When the Ru(TMM)(CO)3/O2/NH3 ABC-type thermal ALD process for Ru on Ru(0001) (doses: 10 Pa for 2 s then 100 Pa for 10 s then 100 Pa for 10 s, with 5 s purges, tmm: trimethylenemethane) is calculated with a mean-field microkinetic model on RPBE//rev-vdW-DF2 (worse than guessing on published processes) (remark: this model missed its lab check; the model has no sink for the precursor's carbon, so any that stays limits growth; no sign that the precursor is stable), the high-temperature end of the ALD window for a scan from 50 to 400 °C is 400 °C.
We ran LAK on r²SCAN geometries on an In atom (bonded to 5 O; to 6 O without the defect; 3.20 Å from the defect) at interstitial H (charge -1; as H on metal; nearest metals Zn at 1.7 Å, Zn at 1.9 Å, In at 2.5 Å, Zn at 2.6 Å and Zn at 2.7 Å) in a-InZnO (In:Zn = 1:5) (remark: such values missed their lab check, which had only other elements; a learned potential made the glass; usually not the lowest form at this charge) and found that its ¹¹⁵In NQCC (C_Q) is 134 MHz.
When a Zn atom (bonded to 4 O; 3.35 Å from the defect) at interstitial H (charge -1; as H on metal; nearest metals Zn at 1.6 Å, Zn at 1.8 Å, Zn at 2.8 Å, Zn at 3.2 Å and Ga at 3.3 Å) in a-GaZnO (Ga:Zn = 1:2) is calculated with DFT-r2SCAN (remark: such values missed their lab check; a learned potential made the glass; usually not the lowest form at this charge; includes a lasting rearrangement of the glass), the ⁶⁷Zn NQCC (C_Q) is -19.6 MHz and the electric field gradient asymmetry parameter is 0.77.
When an Al atom (in CH5AlN; bonded to N and C, and to 2 O of the surface) of the adsorbed product of the step O-AlMe2* + NH3 → O-AlMe(NH2)* + CH4 (earlier: AlMe3 monomer binds at O-H and loses Me as CH4) on α-cristobalite SiO2(101) surface with 4.9 single silanol groups per nm² (coverage 0.61 per nm²) is calculated with r²SCAN+rVV10 (remark: the product may have lower forms), the length of the Al–N bond is 1.85 Å, the length of the Al–C bond is 1.94 Å, the distance from Al to the nearest surface O atom is 1.73 Å, the longest Al–O bond length to the surface is 1.98 Å and the vertical distance above the highest heavy atom of the adsorbate-free surface is 0.9 Å.
When the reaction NCCN* → CCN* + N* on Ir(211) is calculated with harmonic transition-state theory on r²SCAN+rVV10//rev-vdW-DF2 (remark: the same calculation in rev-vdW-DF2 missed its lab check on barriers), the 200 °C forward rate constant, log10(k/s⁻¹) is 7.3, the 300 °C forward rate constant, log10(k/s⁻¹) is 8.4, the 400 °C forward rate constant, log10(k/s⁻¹) is 9.1 and the log10(k_rev/s⁻¹) at 300 °C, per site at unit coverages is -1.1.
When the C-H pair (C_i–H_i) in 4H-silicon carbide (in its lowest form at each charge) is calculated with DFT-HSE06 (remark: not checked against measurements), the relaxation volume in charge state 0 is 14.3 Å3, the dE_f/dε for biaxial strain in the (001) plane, tension positive, q = 0 is -401 meV/%, the strain derivative of the defect formation energy for uniaxial stress along [100] (tensile strain positive), charge state 0, minimum over defect orientations is -214 meV/% and the dE_f/dε for uniaxial stress ∥ [100] (ε > 0 in tension, q = 0, max. over orientations) is -48 meV/%.
When the reaction OH* + triazole → C2H2N3* + H2O (triazole = 1,2,4-triazole) on amorphous HfO2 surface bearing 6.7 OH groups per nm² (1.19 nm² cell, gas at 10 Pa) is calculated with transition-state theory on rev-vdW-DF2//r²SCAN+rVV10 (remark: not checked against measurements; one patch of a glass that a learned potential made), the E_a for desorption of the gaseous product (Arrhenius, 250 °C) is 0.53 eV and the decadic logarithm of the rate constant for release of the gaseous product from the surface in s⁻¹ at 250 °C is 12.1.
When wurtzite-type AlN with magnesium substituted on 25% and vanadium on 12.5% of the cation sites (stress-free, one quasi-random Al30Mg12V6N48 cell) is calculated with DFT-HSE06 (remark: this method missed its lab check), the theoretical electronic band gap (counting any defect levels) is 1.57 eV.
When gaseous SiMeBr2⁺ (singlet, cation of: dibromo(methyl)silicon) is calculated with ωB97X-D3(BJ), the zero-point vibrational energy is 1.080 eV and the maximum harmonic wavenumber ν̃_max is 3179 cm⁻¹.
We ran r²SCAN+rVV10 on the reaction Mo(MeCp)(CO)2(NO) → Mo(MeCp)(CO)(NO)* + CO (Mo(MeCp)(CO)2(NO) = dicarbonyl(methylcyclopentadienyl)(nitrosyl)molybdenum) on a-Si3N4 with an areal density of 4.3 per nm² for NH2 and 4.3 per nm² for NH (1.16 nm² cell) (remark: one patch of a glass that a learned potential made; the slab has a lower form) and found that its Bader charge of the reacting N atom at the transition state is -1.87 e, its Bader charge of the reacting Mo atom at the transition state is 1.64 e and its Bader charge of the reacting C atom at the transition state is 1.03 e.
We ran ωB97X-D3(BJ) on gaseous SiHFBr2⁻ (doublet, anion of: dibromofluorosilane) and found that its Hirshfeld charge on Si is 0.14 e, its Hirshfeld charge on H is -0.11 e, its Hirshfeld charge on F is -0.25 e, its Hirshfeld charge on each Br atom is -0.39 e, its unpaired spin population on silicon from Hirshfeld analysis is 0.55 and its unpaired spin population on hydrogen from Hirshfeld analysis is 0.04.
We ran rev-vdW-DF2 on PH3* on Cu(111) (remark: this method missed its lab check on binding energies) and found that its G_ads (harmonic), 10 Pa, 200 °C is 0.31 eV, its G_ads (harmonic), 10 Pa, 300 °C is 0.52 eV and its G_ads (harmonic), 10 Pa, 400 °C is 0.73 eV.